{"compound": "Ca3Al2O6", "space_group": "I4/mmm", "method": "rigid-ion Morse (force field)", "bulk modulus [GPa]": 151}
{"compound": "Al5AsSb4", "space_group": "I-4", "system": "at 1 GPa", "method": "r2SCAN meta-GGA", "computed smallest valence-to-conduction band gap at the same k-point [eV]": 1.936}
{"compound": "tetragonal Ba₄SiP", "space_group": "P4/mmm", "method": "HSE06 hybrid DFT", "computed energy gap [eV]": 0.00}
{"compound": "orthorhombic RbNaAuBi", "space_group": "Ama2", "method": "r2SCAN meta-GGA", "remark": "doubtful", "directional harmonic mean hole mass ⟨1/mh*⟩⁻¹ [m0]": 0.543}
{"compound": "tetragonal NbPdPt", "space_group": "I4mm", "method": "r2SCAN meta-GGA", "DOS near EF (about ±0.2 eV) [states/eV per atom]": 0.474, "average electron speed at the Fermi level [10⁵ m/s]": 4.542}
{"compound": "V4LiCuC2", "space_group": "P-6m2", "method": "DFT (PBEsol)", "remark": "without LO-TO splitting", "maximum zone-center phonon frequency (no LO-TO splitting) [1/cm]": 737}
{"compound": "cubic Be₄SeO₇", "space_group": "F4̄3m", "method": "r2SCAN meta-GGA", "remark": "doubtful", "directional harmonic mean hole mass ⟨1/mh*⟩⁻¹ [m0]": 1.456}
{"compound": "tetragonal Si₃Ni₂", "space_group": "I4/mmm", "method": "PBEsol+DMFT", "maximum PM-phase persistent d-shell moment [μ_B]": 0.037, "largest instantaneous d-electron local moment [μ_B]": 0.954, "QP mass enhancement": 1.112}
{"compound": "tetragonal ZrGaSe", "space_group": "P4/nmm", "method": "HISS", "DOS near EF (about ±0.2 eV) [states/eV per atom]": 0.329}
{"compound": "TiZrGe", "space_group": "Ima2", "method": "rev-vdW-DF2", "remark": "doubtful: it includes the strain energy of another functional's geometry", "formation energy per atom [eV/atom]": -0.58}
{"compound": "orthorhombic LaScPt₂", "space_group": "Amm2", "method": "r2SCAN+SOC", "DOS near EF (about ±0.2 eV) [states/eV per atom]": 0.621, "average electron speed at the Fermi level [10⁵ m/s]": 3.962}
{"compound": "tetragonal La₃Al", "space_group": "I4/mmm", "method": "PET-OMAD-S (machine-learned potential)", "formation energy per atom [eV/atom]": -0.27}
{"compound": "tetragonal BeAg₂SnTe₄", "space_group": "I4̄", "method": "MACE-MPA-0 (machine-learned potential)", "formation energy per atom [eV/atom]": -0.23}
{"compound": "2H-CuAlO₂", "space_group": "P6₃/mmc", "method": "SCAN", "conduction-band effective mass [m0]": 0.71}
{"compound": "rhombohedral ordered Cs₀.₅K₀.₅Br", "space_group": "R3̄m", "system": "at 1 GPa", "method": "HSE06 hybrid DFT", "remark": "without LO-TO splitting", "maximum zone-center phonon frequency (no LO-TO splitting) [1/cm]": 124}
{"compound": "tetragonal PbHg₂MgTe₄", "space_group": "I4̄", "method": "HSE06 hybrid DFT", "computed smallest valence-to-conduction band gap at the same k-point [eV]": 1.873}
{"compound": "trigonal BaMoAsO₆", "space_group": "P312", "method": "rMS-RPBEl", "DOS near EF (about ±0.2 eV) [states/eV per atom]": 0.083, "spin polarization near EF [%]": 56.50, "largest atomic spin magnetic moment [μ_B]": 0.754}
{"compound": "RaIn2H6", "space_group": "R3m", "method": "DD-RSH-CAM", "computed energy gap [eV]": 3.71}
{"compound": "monoclinic Zr₂WN₃", "space_group": "C2/m", "method": "r2SCAN+rVV10", "V/N [Å3/atom]": 11.3}
{"compound": "Ag3AsSe4", "space_group": "P-43m", "method": "r2SCAN meta-GGA", "lattice parameter a [Å]": 5.935, "mass per unit volume [g/cc]": 5.675, "mean nearest-neighbor separation [Å]": 2.485}
{"compound": "BeMg3SeTeS2", "space_group": "Cm", "system": "+1.6% uniaxial strain along [010]", "method": "DFT (PBEsol)", "V/N [Å3/atom]": 23.5}
{"compound": "orthorhombic SnCdSe₂", "space_group": "Pmmn", "system": "on the lattice of SnZnSe2", "method": "r2SCAN meta-GGA", "reflectance at 589 nm [%]": 43.64, "index of refraction at 589 nm": 3.950, "index of refraction at 193 nm": 1.661, "193 nm extinction coefficient": 2.106}
{"compound": "Cd3Cu", "space_group": "P4/mmm", "method": "MS0", "remark": "doubtful", "DOS near EF (about ±0.2 eV) [states/eV per atom]": 0.311, "average electron speed at the Fermi level [10⁵ m/s]": 10.62}
{"compound": "rhombohedral Sc₂TiN₂", "space_group": "R3̄m", "method": "PET-MAD-S 1.6 (machine-learned potential)", "remark": "without LO-TO splitting", "maximum zone-center phonon frequency (no LO-TO splitting) [1/cm]": 538}